When a Ga atom (bonded to 4 O at 1.78 to 1.86 Å) in amorphous InGaZnO4 of low density (4.75 g/cm³) (defect-free, quenched sample 1) is calculated with r2SCAN with semicore states (remark: such values missed their lab check; a learned potential made the glass; the sign means little, as η is near 1), the quadrupole coupling C_Q of ⁷¹Ga is -14.5 MHz.